Cd2HgZnTeSe2S in Pm, #6 | r2SCAN+D3(BJ)+SOC | energy of mixing from Cd2HgZnSe3S and Cd2HgZnTe3S in the Pmm2 structure 8.833 meV/atom